Simulation summary

compound & space group & case & theory & remark & result \\
\hline
Rb4MgP2 & R-3m & - & r2SCAN+SOC & - & calculated band gap 0.73 eV \\
BeCd$_4$Se$_5$ & I$\bar{4}$, No. 82 & under an applied pressure of 2 GPa & r2SCAN & - & static dielectric constant 9.5 \\
BiNbO$_4$ & Cm, No. 8 & - & PBEsol & - & shear modulus (Hill average) 30.29 GPa; Young's modulus (Hill average) 80.85 GPa; Poisson's ratio (Hill average) 0.335; longitudinal speed of sound in a polycrystal 4.276 km/s; transverse speed of sound in a polycrystal 2.132 km/s \\
KTlCu$_4$Nb$_2$S$_8$ & Pm, No. 6 & +2% (100) biaxial strain & r2SCAN & - & energy relative to the unstrained cell 2.326 meV/atom; mean in-plane stress, positive in tension 0.727 GPa \\
3R-MoSe$_2$ & R3m, No. 160 & - & r2SCAN+rVV10 & - & volume 20.6 Å³/atom \\
ordered Ti$_{0.5}$Zr$_{1.5}$NbN$_3$ & P$\bar{6}$m2, No. 187 & - & r2SCAN & - & density of states within about 0.4 eV of the Fermi level 0.383 states/eV per atom \\
Sr$_2$AgAs & R$\bar{3}$m, No. 166 & - & HSE06 & - & formation energy -0.76 eV/atom \\
CoVO$_3$ & R$\bar{3}$, No. 148 & - & r2SCAN & - & density of states within about 0.2 eV of the Fermi level 0.498 states/eV per atom; spin polarisation near the Fermi level 98.53 %; largest spin moment on one atom 2.517 μB \\
InGa2Al3Sb6 & Pmm2 & - & PET-OMAD-S (machine-learned potential) & - & bulk modulus 49 GPa \\
NiCuPb$_2$ & P$\bar{3}$m1, No. 164 & in the unit cell of NiCuSb$_2$ & LDA & - & lowest optical phonon at the zone centre (negative if imaginary) 99.95 cm⁻¹ \\
ordered Ge$_{0.5}$Si$_{0.5}$O$_2$ & I$\bar{4}$, No. 82 & - & r2SCAN & - & formation energy -2.40 eV/atom \\
TiPtTe$_4$ & P$\bar{3}$m1, No. 164 & - & rVV10 & - & density of states within about 0.2 eV of the Fermi level 0.505 states/eV per atom; shear modulus (Hill average) 23.24 GPa; Young's modulus (Hill average) 59.03 GPa; elastic constant C11 100.8 GPa; elastic constant C12 33.04 GPa; elastic constant C13 24.49 GPa \\
Cr3Si-type Ta$_3$Pt & - & - & r2SCAN & - & volume 17.2 Å³/atom \\
InGa6As7 & I-4m2 & - & PET-MAD-S 1.6 (machine-learned potential) & without LO-TO splitting & highest zone-center phonon 279 cm-1 \\
In$_5$NP$_3$As & Imm2, No. 44 & uniaxial strain ε = -3% along [100] & SevenNet-l3i5 (machine-learned potential) & - & lowest optical phonon at the zone centre (negative if imaginary) 49.10 cm⁻¹ \\
ScCo$_2$Ag & P4/mmm, No. 123 & - & HSE12s & - & calculated band gap 0.00 eV \\
Fe3Ge & Pm-3m & -3% uniaxial strain along [111], other dimensions held & SevenNet-0 (machine-learned potential) & without LO-TO splitting & highest zone-center phonon 230 cm-1 \\
Mo$_4$Al & I4/m, No. 87 & - & r2SCAN & - & density of states within about 0.2 eV of the Fermi level 0.530 states/eV per atom; Drude plasma energy (mean over directions) 4.009 eV; Drude plasma energy (in the basal plane) 3.913 eV; Drude plasma energy (along c) 4.195 eV; resistivity times mean free path, ρλ (mean over directions) 13.47 10⁻¹⁶ Ω m²; resistivity times mean free path, ρλ (in the basal plane) 13.57 10⁻¹⁶ Ω m² \\
Zr$_2$MnTi$_3$Nb$_3$Au$_3$ & Cmm2, No. 35 & - & r2SCAN & - & magnetic moment 0.20 μB/atom \\
gamma-Ni$_2$SiO$_4$ & - & -1.5% (111) biaxial strain & TPSS & - & magnetic moment 0.57 μB/atom \\
MgB$_2$GeN$_4$ & I$\bar{4}$2m, No. 121 & uniaxial strain ε = -2.4% along [100] & HISS & - & calculated smallest direct gap 5.266 eV \\
Al3PAs2 & I-4m2 & - & r2SCAN & - & lattice constant a 3.967 Å; lattice constant c 16.81 Å; density 3.287 g/cm³; mean distance to the nearest neighbour 2.419 Å; shortest distance from P to its first shell of neighbours 2.392 Å; longest distance from P to its first shell of neighbours 2.392 Å \\
AgCuSc2Se4 & I-4 & at 4 GPa & r2SCAN & - & volume 24.3 Å³/atom \\
Al$_2$LaZn$_3$ & P6/mmm, No. 191 & - & LDA & - & density of states within about 0.2 eV of the Fermi level 0.484 states/eV per atom \\